Calculated properties

Calculations on the band of the Si-O stretch of OH bonded to Si (the higher in wavenumber of 2 such; one mode per cell) at the reacting site before the step Zn-O-H* + Hf(NMe2)4 → Zn-O-Hf(NMe2)3* + HNMe2 (earlier: ZnMe2 binds at O-H and loses Me as CH4, then H2O replaces the grafted group's Me with OH, releasing CH4) on hydroxylated α-cristobalite SiO$_{2}$(101) (single silanols, 4.9 OH/nm²) (supercell cross-section 1.6 nm²) with r²SCAN+rVV10 yield an average length of the bonds undergoing the stretching vibration of 1.609 Å and a Cartesian IFC between the bonded atoms in the bond direction of 29.0 eV/Å².